SiO2 in the amorphous state, one Ne atom, guest stationary in the most stable position of one cell, its centre 3.07 Å from the nearest atom of the empty glass, nearest guest–host pair Ne–O at 3.09 Å; r2SCAN+rVV10 (remark: a learned potential made the glass); Ne Bader charge -0.01 e; max. atomic displ. (host atoms) 0.03 angstrom; energy cost of deforming the glass 0.00 eV
organosilica glass (SiCOH) with Si:CH3 = 3:2 (model composition Si27C18O45H54), one Ne atom, guest stationary in the most stable position of one cell, its centre 2.87 Å from the nearest atom of the empty glass, nearest guest–host pair Ne–H at 2.90 Å; r2SCAN+rVV10 (remark: the glass is a bond-switching model); Ne Bader charge -0.01 e; max. atomic displ. (host atoms) 0.13 angstrom; energy cost of deforming the glass 0.00 eV
amorphous SiOCN (hydrogen content 11 at.%, cell composition Si40O40N18C10H14), one Ne atom, at the saddle point of the bottleneck found in one amorphous cell, encircled by 7 Si, 2 N and 5 O atoms, centered 1.73 Å from the closest unperturbed network atom, Ne and O making the closest contact at 2.31 Å; r2SCAN+rVV10 (remark: the glass is a bond-switching model); Ne Bader charge -0.04 e; max. atomic displ. (host atoms) 1.27 angstrom; energy cost of deforming the glass 0.43 eV
amorphous SiOC (9 at.% C, no H, modeled as Si42C10O64), one Ne atom, guest stationary in the most stable position of one cell, its centre 2.92 Å from the nearest atom of the empty glass, nearest guest–host pair Ne–O at 2.92 Å; r2SCAN+rVV10 (remark: the glass is a bond-switching model); Ne Bader charge -0.01 e; max. atomic displ. (host atoms) 0.07 angstrom; energy cost of deforming the glass 0.00 eV
hydrogenated amorphous carbon (a-C:H) with 36% H (modelled as C96H54), one Ne atom, at one cell's bottleneck, centred 1.89 Å from the nearest atom of the undisturbed glass, closest contact Ne to H 1.99 Å, at the transition state; r2SCAN+rVV10 (remark: the glass is a bond-switching model); Ne Bader charge -0.04 e; max. atomic displ. (host atoms) 0.19 angstrom; energy cost of deforming the glass 0.08 eV
carbon-bridged OSG (SiCOH) with bridging CH2:O = 1:3 (model Si32C16O48H32), one Ne atom, transition-state geometry, one cell's bottleneck, ring composition 8 Si, 2 C, 6 O, center 1.51 Å from the nearest unperturbed host atom, shortest guest–host distance 2.34 Å (Ne–H); r2SCAN+rVV10 (remark: the glass is a bond-switching model); Ne Bader charge -0.03 e; max. atomic displ. (host atoms) 0.95 angstrom; energy cost of deforming the glass 0.15 eV
AlN in the amorphous state, one Ne atom, guest stationary in the most stable position of one cell, its centre 2.34 Å from the nearest atom of the empty glass, nearest guest–host pair Ne–Al at 2.41 Å; r2SCAN+rVV10 (remark: a learned potential made the glass); Ne Bader charge -0.10 e; max. atomic displ. (host atoms) 0.15 angstrom; energy cost of deforming the glass 0.12 eV
HfSiO4 in the amorphous state, one Ne atom, at the saddle point of the bottleneck found in one amorphous cell, encircled by 3 Hf, 2 Si and 5 O atoms, centered 2.01 Å from the closest unperturbed network atom, Ne and O making the closest contact at 2.39 Å; r2SCAN+rVV10 (remark: a learned potential made the glass); Ne Bader charge -0.05 e; max. atomic displ. (host atoms) 0.39 angstrom; energy cost of deforming the glass 0.30 eV
hydrogenated amorphous SiC with 42 atomic percent hydrogen (simulated as Si40C44H60), one Ne atom, guest stationary in the most stable position of one cell, its centre 2.33 Å from the nearest atom of the empty glass, nearest guest–host pair Ne–H at 2.38 Å; r2SCAN+rVV10 (remark: the glass is a bond-switching model); Ne Bader charge -0.03 e; max. atomic displ. (host atoms) 0.13 angstrom; energy cost of deforming the glass 0.01 eV